First-principles data

r2SCAN run on La2AlFeO6 (#225), 1 + 1 superlattice (remark: doubtful: the result may owe much to the strain of another method's geometry) finished: maximum site-projected spin moment = 4.074 μ_B
HSE06+BSE run on Ca2ZrPbO6 (#12) finished: n(589 nm) with excitonic effects = 2.218